Computed values

La4Sr3O9 (Cc, No. 9), (201) surface plane
functional: r²SCAN
γ_surf: 0.9 J/m²

Zn3MgN2I2 (Pbca, No. 61), (010) surface plane
functional: r2SCAN+rVV10
γ_surf: 0.6 J/m²

Ag4Li5GeSb2 (P3m1, No. 156), (0001) surface plane
functional: r²SCAN
γ_surf: 0.5 J/m²

Ni4ScLuB4C2 (P4/mmm, No. 123), (113) surface plane, without spin polarization
functional: r²SCAN
γ_surf: 2.0 J/m²

GaInPtCa2As3 (P-6m2, No. 187), (11-21) surface plane
functional: r2SCAN+rVV10
γ_surf: 1.0 J/m²

Sn2Sc6O (P-3m1, No. 164), (10-10) surface plane
functional: r²SCAN
γ_surf: 1.1 J/m²

Y2ZrB6 (P6/mmm), (0001) surface
functional: r²SCAN
γ_surf: 2.8 J/m²

SbTe2 (P-3m1, No. 164), (11-21) surface plane
functional: r2SCAN+rVV10
γ_surf: 0.3 J/m²

Ni3Ge (P63/mmc), (10-10) surface, no spin
functional: r²SCAN
γ_surf: 1.7 J/m²

SnTi5Te2 (I4/mcm, No. 140), (111) surface plane
functional: r2SCAN+rVV10
γ_surf: 1.3 J/m²

HoScHg (Pnma), (210) surface
functional: r²SCAN
γ_surf: 1.3 J/m²

TlCsGe2Te4 (P21/c, No. 14), (110) surface plane
functional: r2SCAN+rVV10
γ_surf: 0.2 J/m²